We ran rev-vdW-DF2 on C on S's site beside a vacancy of S in the same plane in free-standing monolayer 2H-MoS2 (remark: not checked against measurements) and found that its association energy for neutral pair from neutral constituents (positive = bound) is -0.04 eV.
When vanadium on W's site beside C on S's site in free-standing monolayer 2H-WS2 is calculated with r2SCAN+rVV10 (remark: not checked against measurements), the association energy for neutral pair from neutral constituents (positive = bound) is 0.14 eV.
When O on N's site beside a vacancy of N in free-standing monolayer h-BN is calculated with rev-vdW-DF2 (remark: depends on the cell's size; not checked against measurements), the association energy for neutral pair from neutral constituents (positive = bound) is 2.91 eV.
When Mn_W + H adatom pair in a suspended 2H-WSe2 monolayer is calculated with r2SCAN+rVV10 (remark: the same atoms are lower as another defect; not checked against measurements), the association energy for neutral pair from neutral constituents (positive = bound) is 1.44 eV.
When Re_Mo + H adatom pair in a suspended 2H-MoSe2 monolayer is calculated with rev-vdW-DF2 (remark: the same atoms are lower as another defect; not checked against measurements), the association energy for neutral pair from neutral constituents (positive = bound) is 0.83 eV.
We ran rev-vdW-DF2 on a vacancy of Te beside a vacancy of Te across the layer in free-standing monolayer 2H-MoTe2 (remark: not checked against measurements) and found that its association energy for neutral pair from neutral constituents (positive = bound) is 0.86 eV.